{"formula": "RbIrS2", "sg": "#166", "xc": "MACE-MPA-0+D3(BJ) (machine-learned potential)", "shear modulus (Hill average) [GPa]": 36.41, "Young's modulus (Hill average) [GPa]": 93.33, "elastic constant C11 [GPa]": 153.5, "elastic constant C12 [GPa]": 42.98, "elastic constant C13 [GPa]": 41.71, "elastic constant C33 [GPa]": 96.65}
{"formula": "CuAg3Ge2Se2Te4", "sg": "#1", "xc": "DFT-PBEsol", "shear modulus (Hill average) [GPa]": 15.06, "Young's modulus (Hill average) [GPa]": 41.23, "highest zone-centre vibration of the computed cell [cm⁻¹]": 235.2, "energy of mixing from Ag2GeSeTe2 and Cu2GeSeTe2 in the Cmc21 structure [meV/atom]": 2.563, "Poisson's ratio (Hill average)": 0.369, "longitudinal speed of sound in a polycrystal [km/s]": 3.452}
{"formula": "MgSO4", "sg": "#141", "xc": "DFT-PBEsol", "shear modulus (Hill average) [GPa]": 48.19, "Young's modulus (Hill average) [GPa]": 123.8, "elastic constant C11 [GPa]": 145.4, "elastic constant C12 [GPa]": 28.43, "elastic constant C13 [GPa]": 82.25}
{"formula": "LiAgPb2Cl6", "sg": "#146", "xc": "DFT-PBEsol", "shear modulus (Hill average) [GPa]": 6.21, "Young's modulus (Hill average) [GPa]": 17.26, "elastic constant C11 [GPa]": 38.65, "elastic constant C12 [GPa]": 28.03, "elastic constant C13 [GPa]": 20.79}
{"formula": "LaPdCu2", "sg": "#160", "xc": "PET-OMat-S (machine-learned potential)", "shear modulus (Hill average) [GPa]": 26.67, "Young's modulus (Hill average) [GPa]": 71.85, "elastic constant C11 [GPa]": 128.0, "elastic constant C12 [GPa]": 58.64, "elastic constant C13 [GPa]": 54.08, "elastic constant C33 [GPa]": 115.8}
{"formula": "La2MnZnN", "sg": "#123", "xc": "PET-OMat-S (machine-learned potential)", "shear modulus (Hill average) [GPa]": 38.84, "Young's modulus (Hill average) [GPa]": 100.2, "Poisson's ratio (Hill average)": 0.290, "longitudinal speed of sound in a polycrystal [km/s]": 4.430, "transverse speed of sound in a polycrystal [km/s]": 2.410, "elastic Debye temperature [K]": 292.6}
{"formula": "Mg2BiSbO6", "sg": "#148", "xc": "SevenNet-0 (machine-learned potential)", "shear modulus (Hill average) [GPa]": 68.54, "Young's modulus (Hill average) [GPa]": 176.0, "elastic constant C11 [GPa]": 236.4, "elastic constant C12 [GPa]": 97.22, "elastic constant C13 [GPa]": 83.50, "elastic constant C33 [GPa]": 222.3}
{"formula": "Ge3Sn3S4Se2", "sg": "#156", "xc": "PET-OMat-S (machine-learned potential)", "shear modulus (Hill average) [GPa]": 17.76, "Young's modulus (Hill average) [GPa]": 45.50, "elastic constant C11 [GPa]": 74.97, "elastic constant C12 [GPa]": 22.38, "elastic constant C13 [GPa]": 24.62, "elastic constant C33 [GPa]": 36.51}
{"formula": "Au4SnPbSb4", "sg": "#12", "xc": "PET-OMAD-S (machine-learned potential)", "shear modulus (Hill average) [GPa]": 15.41, "Young's modulus (Hill average) [GPa]": 43.26, "highest zone-centre vibration of the computed cell [cm⁻¹]": 132.4, "energy of mixing from Au2SnSb2 and Au2PbSb2 in the R-3m structure [meV/atom]": 0.001, "Poisson's ratio (Hill average)": 0.404, "longitudinal speed of sound in a polycrystal [km/s]": 2.933}
{"formula": "Zr2RuGe", "sg": "#11", "xc": "SevenNet-0 (machine-learned potential)", "shear modulus (Hill average) [GPa]": 23.70, "Young's modulus (Hill average) [GPa]": 66.83, "Poisson's ratio (Hill average)": 0.410, "longitudinal speed of sound in a polycrystal [km/s]": 4.465, "transverse speed of sound in a polycrystal [km/s]": 1.747, "elastic Debye temperature [K]": 220.8}
{"formula": "Zn5S2SeTe2", "sg": "#8", "xc": "Stillinger-Weber (force field)", "shear modulus (Hill average) [GPa]": 34.19, "Young's modulus (Hill average) [GPa]": 90.27, "Poisson's ratio (Hill average)": 0.320, "longitudinal speed of sound in a polycrystal [km/s]": 5.063, "transverse speed of sound in a polycrystal [km/s]": 2.604, "elastic Debye temperature [K]": 301.5}
{"formula": "BaSe2Te", "sg": "#9", "xc": "DFT-PBEsol", "shear modulus (Hill average) [GPa]": 10.14, "Young's modulus (Hill average) [GPa]": 25.61, "Poisson's ratio (Hill average)": 0.262, "longitudinal speed of sound in a polycrystal [km/s]": 2.510, "transverse speed of sound in a polycrystal [km/s]": 1.425}
{"formula": "Zr2NbAg", "sg": "#123", "xc": "MACE-MPA-0 (machine-learned potential)", "shear modulus (Hill average) [GPa]": 27.16, "Young's modulus (Hill average) [GPa]": 74.95, "elastic constant C11 [GPa]": 146.3, "elastic constant C12 [GPa]": 101.4, "elastic constant C13 [GPa]": 84.19, "elastic constant C33 [GPa]": 117.8}
{"formula": "WRh2Al", "sg": "#139", "xc": "MACE-MPA-0 (machine-learned potential)", "shear modulus (Hill average) [GPa]": 80.26, "Young's modulus (Hill average) [GPa]": 217.0, "elastic constant C11 [GPa]": 305.2, "elastic constant C12 [GPa]": 221.0, "elastic constant C13 [GPa]": 196.7, "elastic constant C33 [GPa]": 358.6}
{"formula": "Sr4Li3AgAs4", "sg": "#44", "xc": "PET-MAD-S 1.6 (machine-learned potential)", "shear modulus (Hill average) [GPa]": 35.42, "Young's modulus (Hill average) [GPa]": 84.32, "highest zone-centre vibration of the computed cell [cm⁻¹]": 416.5, "Poisson's ratio (Hill average)": 0.190, "longitudinal speed of sound in a polycrystal [km/s]": 4.546, "transverse speed of sound in a polycrystal [km/s]": 2.812}
{"formula": "VRh", "sg": "#10", "xc": "PET-OMat-S (machine-learned potential)", "shear modulus (Hill average) [GPa]": 90.03, "Young's modulus (Hill average) [GPa]": 237.5, "Poisson's ratio (Hill average)": 0.319, "longitudinal speed of sound in a polycrystal [km/s]": 6.023, "transverse speed of sound in a polycrystal [km/s]": 3.105, "elastic Debye temperature [K]": 432.8}